{"formula": "V_N + 2H defect close to the Al2O3/Al0.25Ga0.75N(0001) interface", "case": "in the Al0.25Ga0.75N, 1.5 Å away from interface 1 with Al2O3, gallium face (0001)", "xc": "HSE06", "remark": "one site in one model; this method missed its lab check", "isotropic Ga-69 hyperfine coupling constant of the atom with the largest spin density, charge state -2 [MHz]": 1492.9}
{"formula": "vacancy on an As site with O incorporated, near the interface of Al2O3 on In0.5Ga0.5As(001) with As termination", "case": "distance from interface 1 1.1 Å, within In0.5Ga0.5As, upper (001) face ending in As and adjoining Al2O3", "xc": "HSE06", "remark": "one site in one model; this method missed its lab check", "isotropic Ga-69 hyperfine coupling constant of the atom with the largest spin density, charge state 0 [MHz]": 2019.9}
{"formula": "O vacancy with 2 N in place of 2 O beside it near the interface of Al2O3 on GaN(0001)", "case": "interface 1 between GaN (Ga face, (0001)) and amorphous Al2O3, 0.8 Å into the Al2O3", "xc": "HSE06", "remark": "one site in one model; its depth differs with its charge; this method missed its lab check", "isotropic Ga-69 hyperfine coupling constant of the atom with the largest spin density, charge state -1 [MHz]": 2255.9}
{"formula": "Ga on As's site near the interface of Al2O3 on As-terminated GaAs(001)", "case": "1.5 Å into the GaAs from interface 2, the lower As-terminated (001) face of GaAs against Al2O3, at a site bonded to 1 Al + 1 As + 2 Ga", "xc": "HSE06", "remark": "one site in one model; this method missed its lab check", "isotropic Ga-69 hyperfine coupling constant of the atom with the largest spin density, charge state +1 [MHz]": -130.4}
{"formula": "an N vacancy near the interface of HfO2 on GaN(0001)", "case": "3.5 Å into the GaN from interface 2, the N face, (000-1), of GaN against HfO2, at a site bonded to 4 Ga", "xc": "HSE06", "remark": "one site in one model; this method missed its lab check", "isotropic Ga-69 hyperfine coupling constant of the atom with the largest spin density, charge state 0 [MHz]": 1440.4}